Computed values

crystal, symmetry, method, d ln μ/d ln V of the magnetic moment μ, K [GPa]
Sr2Ca3Ga2, #12, r2SCAN, -0.55, 22.5
Mn6Ga29, #2, r2SCAN, 4.49, 76.8
EuGaGe, #194, r2SCAN, 0.04, 52.4
BaNiRuAs2, #119, r2SCAN, 9.90, 72.4
Ca5Au2Sb, #140, r2SCAN, -0.49, 38.4
MnFe3, #25, r2SCAN, 0.44, 141
Ni6IrPt, P4/mmm, r2SCAN, 1.28, 230
CrRhGeO6, #102, r²SCAN+U, 1.18, 245
VMoFe2, #123, r2SCAN, 1.86, 167
Ba4SrGaAl5, #187, r2SCAN, -0.22, 30.3
Nb2VGe6, #21, r2SCAN, 6.78, 142
Cr(BF4)F, #15, r²SCAN+U, 0.01, 10.0
BaCoRhAs2, #119, r2SCAN, 1.22, 71.7
Ba2NiPt, #160, r²SCAN+rVV10, -0.50, 21.4
VMnRuIr, #216, r2SCAN, 0.51, 245
Ti2IrPt, #123, r2SCAN, 0.94, 223
Fe2Rh3Al, #65, r2SCAN, 0.35, 212
YCu6O8, #225, r2SCAN, 0.51, 144
TiTa4, #166, r2SCAN, 9.93, 179
Y2CoAgC, #123, r2SCAN, 3.29, 104
ZrCoRhGa, #216, r2SCAN, 1.23, 174
Ti5SnSi2, I4/mcm, r2SCAN, 3.31, 122
MgIr2O6, #136, r2SCAN, 2.64, 224
Ti6ZnGa, P4/mmm, r2SCAN, 3.81, 110
La5Pd2Au, #140, r2SCAN, 2.53, 48.8
V12Ga3Si, #47, r2SCAN, 7.14, 157
Fe4ZnGaC2, #187, r2SCAN, 0.65, 186
Ag2CrF6, P42/mnm, r²SCAN+U, -0.56, 75.3
Ca5Si3F, #140, r2SCAN, 0.29, 49.1
Ti5Rh6Al, #71, r2SCAN, 1.14, 207
Zr4Au3In, #123, r2SCAN, 4.98, 115
Sc3ZrZn8, P3m1, r2SCAN, 0.82, 95.1